aluminum phosphate in Amm2
functional: PBE
D_calc: 1.59 g cm⁻³
decomposition energy (negative if stable): 346 meV per atom
crystal binding energy relative to isolated atoms: 5.52 eV atom⁻¹
expt.: AlPO4 (berlinite, P3121): density = 2.58 g/cm³